Co adatom on a free-standing 1H-MoSe2 monolayer with a V_Se2 column vacancy (top and bottom Se of the same column missing), as adsorbed by r2SCAN+rVV10 (remark: this method missed its lab check) → distance from the sheet's mid-plane 1.87 Å
K adatom on a free-standing 1T-SnS2 monolayer with a nearest-neighbour S divacancy across the layer, one vacancy in the top and one in the bottom face, as adsorbed by r2SCAN+rVV10 (remark: this method missed its lab check) → distance from the sheet's mid-plane 3.29 Å
one In atom on free-standing monolayer 1H-MoS2 with a 21.8° tilt boundary of pentagons and heptagons, with Mo-Mo bonds, at the transition state for passing through by r2SCAN+rVV10 → distance from the sheet's mid-plane 0.00 Å, Bader charge of In 0.57 e, Hirshfeld moment of In 0.00 μB, net spin moment 1 μB, shortest In-S distance 2.47 Å, shortest In-Mo distance 2.51 Å
one Mn atom on free-standing monolayer 1H-MoTe2 with two Te vacancies, one in each face and as close as they can be, where it lands by r2SCAN+rVV10 (remark: this method missed its lab check) → distance from the sheet's mid-plane 1.95 Å
one Sn atom on free-standing graphene with a Stone-Wales defect, at the top of the penetration barrier by r2SCAN+rVV10 → distance from the sheet's mid-plane 0.14 Å, Bader charge of Sn 1.57 e, Hirshfeld moment of Sn 0.00 μB, net spin moment 0 μB, shortest Sn-C distance 1.94 Å, deformation energy of the sheet 8.84 eV
single silver atom on free-standing graphene with a V2(555-777) defect, as adsorbed by r2SCAN+rVV10 (remark: this method missed its lab check) → distance from the sheet's mid-plane 2.28 Å
V adatom on a free-standing 1T-SnS2 monolayer with a nearest-neighbour S divacancy across the layer, one vacancy in the top and one in the bottom face, in its most strongly bound position by r2SCAN+rVV10 (remark: a lower state that displaces an atom of the sheet isn't counted) → distance from the sheet's mid-plane 0.26 Å, Bader charge of V 1.30 e, Hirshfeld moment of V 2.32 μB, net spin moment 3 μB, shortest V-S distance 2.36 Å, shortest V-Sn distance 2.92 Å
isolated Cs atom on a suspended pristine 1H-MoS2 monolayer, as adsorbed by r2SCAN+rVV10 (remark: this method missed its lab check) → distance from the sheet's mid-plane 4.40 Å
one Mo atom on free-standing pristine monolayer 1H-MoS2, at 2% biaxial tension, where it lands by r2SCAN+rVV10 (remark: this method missed its lab check) → distance from the sheet's mid-plane 2.70 Å
one Xe atom on free-standing graphene with a six-atom hole (one ring) whose 6 rim atoms are replaced by N, at the transition state for passing through by r2SCAN+rVV10 → distance from the sheet's mid-plane 0.01 Å, lateral distance from the defect's centre 0.00 Å, Bader charge of Xe 0.14 e, shortest distance from the guest Xe to the sheet's N 2.89 Å, widening of the opening (mean in-plane move of the nearest atoms away from the guest) 0.05 Å, largest displacement of an atom of the sheet 0.06 Å
one Ar atom on free-standing graphene with a six-atom hole (one ring) whose 6 rim atoms each carry one H, physisorbed configuration by r2SCAN+rVV10 → distance from the sheet's mid-plane 2.49 Å, lateral distance from the defect's centre 0.07 Å, Bader charge of Ar 0.00 e, shortest distance from the guest Ar to the sheet's H 3.08 Å, largest displacement of an atom of the sheet 0.06 Å, net spin moment 0.00 μB
single Y adatom on freestanding graphene with a six-atom vacancy where one complete ring is removed, as adsorbed by r2SCAN+rVV10 (remark: this method missed its lab check) → distance from the sheet's mid-plane 0.00 Å
one Li adatom on freestanding intact graphene with the in-plane lattice expanded by 4% biaxially, at the top of the penetration barrier by r2SCAN+rVV10 → distance from the sheet's mid-plane 0.00 Å, Bader charge of Li 0.80 e, shortest Li-C distance 1.61 Å, deformation energy of the sheet 1.70 eV
one K atom on unsupported monolayer 1H-MoS2 with a 21.8° tilt boundary of pentagon-heptagon pairs, Mo-Mo bonded, as adsorbed by r2SCAN+rVV10 (remark: this method missed its lab check) → distance from the sheet's mid-plane 3.54 Å
one Ti atom on free-standing graphene with a six-atom hole (one ring), where it lands by r2SCAN+rVV10 (remark: this method missed its lab check) → distance from the sheet's mid-plane 0.00 Å
V (single atom) / free-standing pristine 1L 1T-HfS2, as adsorbed by r2SCAN+rVV10 (remark: this method missed its lab check) → distance from the sheet's mid-plane 2.29 Å
single W atom on free-standing graphene with a divacancy whose rim is decorated with one H on each of its 4 atoms, as adsorbed by r2SCAN+rVV10 (remark: this method missed its lab check) → distance from the sheet's mid-plane 2.04 Å
one He atom on free-standing monolayer h-BN with a four-atom hole (one N and its three neighbours) whose 6 rim atoms are replaced by O, at the transition state for passing through by r2SCAN+rVV10 → distance from the sheet's mid-plane 0.00 Å, lateral distance from the defect's centre 0.00 Å, Bader charge of He -0.01 e, shortest distance from the guest He to the sheet's O 2.56 Å, widening of the opening (mean in-plane move of the nearest atoms away from the guest) 0.00 Å, largest displacement of an atom of the sheet 0.01 Å
one Au atom on free-standing monolayer 1H-MoS2 with Re in place of one Mo, at the transition state for passing through by r2SCAN+rVV10 → distance from the sheet's mid-plane 0.00 Å, Bader charge of Au -0.15 e, Hirshfeld moment of Au 0.00 μB, net spin moment 0 μB, shortest Au-S distance 2.36 Å, shortest Au-Re distance 2.47 Å
one Bi atom on free-standing monolayer 1H-MoTe2 with two Te vacancies, one in each face and as close as they can be, where it lands by r2SCAN+rVV10 (remark: this method missed its lab check) → distance from the sheet's mid-plane 2.25 Å
Ni adatom on freestanding pristine h-BN monolayer, biaxially stretched by 4%, as adsorbed by r2SCAN+rVV10 (remark: this method missed its lab check) → distance from the sheet's mid-plane 1.74 Å
Pb (single atom) / free-standing 1L h-BN with one V_B, at the top of the penetration barrier by r2SCAN+rVV10 → distance from the sheet's mid-plane 0.63 Å, Bader charge of Pb 1.37 e, Hirshfeld moment of Pb 0.29 μB, net spin moment 1 μB, shortest Pb-N distance 2.06 Å, deformation energy of the sheet 2.50 eV
one Cr atom on free-standing monolayer 1H-NbS2 with two S vacancies, one in each face and as close as they can be, where it lands by rev-vdW-DF2 (remark: the same calculation in r2SCAN+rVV10 missed its lab check) → distance from the sheet's mid-plane 2.03 Å
Fe (single atom) / free-standing pristine 1L 1T-SnS2, at the top of the penetration barrier by r2SCAN+rVV10 → distance from the sheet's mid-plane 0.34 Å, Bader charge of Fe 0.53 e, Hirshfeld moment of Fe 2.50 μB, net spin moment 2 μB, shortest Fe-S distance 2.04 Å, shortest Fe-Sn distance 2.43 Å